First-principles data

[HSE] NbZn3 (space group P-6m2): calculated energy band gap = 0.00 eV
[DFT-LDA] powellite (MoCaO₄), Sc on the Ca site, 1 in 8 (remark: doubtful): total magnetic moment per cell = 0.344 Bohr magnetons, largest local magnetic moment (spin contribution) = 0.115 Bohr magnetons
[r²SCAN] Si₄CSn₃ (space group P4̄m2, No. 115): volume = 22.2 Å^3/atom
[r²SCAN] In₃ZnAsSe₄ (space group P1, No. 1), neutral Se vacancy defect (site 4 of 4), 36-atom cell, from the pure elements: ΔEf = 2.26 eV
[MACE-MPA-0+D3(BJ) (machine-learned potential)] BiSbSeTe₂ (space group R3̄m, No. 166): bulk modulus B0 = 36 GPa
[r²SCAN] Mo₂VCsO₈, (101̄0)-oriented slab, about 15 Å thick: net magnetization = 0.17 μB/atom
[HSE] CdSn3Se4 (space group P4/mmm), (110) surface, 11.8 Å film: calculated smallest valence-to-conduction band gap at the same k-point = 1.029 eV
[GGA-PBEsol] GaIrV, (101̄0)-oriented slab, about 12 Å thick (on the ordered crystal's own axes): electron work function = 4.70 eV